crystal & space group & system & method & result \\
\hline
orthorhombic SrFeCoSi2 & F222, orthorhombic & - & HSE06 & calculated energy band gap 0.0 eV \\
SrPbSeO6 & P312 & on the lattice of SrPbTeO6 & r2SCAN & calculated energy band gap 1.5 eV \\
triclinic TaNbAsP3 & P1, triclinic & - & GAM & energy relative to the composition-weighted average of TaNbAs4 and TaNbP4 in their Cm forms 8.338 meV atom⁻¹ \\
orthorhombic Zr3NiO & Cmcm, orthorhombic & biaxially strained by +2% in the (001) plane & LDA & D(E) averaged from about 0.2 eV below to about 0.2 eV above EF 0.757 states/eV per atom \\